harmonic transition-state theory on optB88-vdW//rev-vdW-DF2 gives the loss of one I atom from adsorbed MoO2I2 to the Mo(110) surface, leaving MoO2I* and I*, at an oxygen precoverage of 10.7 atoms per nm² (lateral cell area: 1.12 nm²) (remark: the same calculation in rev-vdW-DF2 missed its lab check on clean surfaces' barriers; the layer has a lower arrangement that the search missed; the barrier may be far too high, as the path may not begin at the reactant's lowest pose; the layer rearranges into a higher form than its reference, and a lower one may exist; no saddle was found on the path) a log10 of the reaction probability per collision from the gas (300 °C, if the layer doesn't block it) of 0.0.
harmonic transition-state theory on rev-vdW-DF2 predicts that the reaction Ru(EtCp)(dmpd)* → Ru(cyclo[C(CHCH3)CHCHCHCH])(dmpd)* + H* on Ru(0001) precovered with 7.5 O per nm² (1.59 nm² cell, dmpd: 2,4-dimethylpentadienyl) (remark: this method missed its lab check on clean surfaces' barriers; the barrier may be too high, as the path starts above the reactants' lowest state; any barrier to entering the layer is left out; may be too fast, as any rise to the separated fragments isn't counted) has a log10 of the reaction probability per collision from the gas (300 °C, if the layer doesn't block it) of -0.1.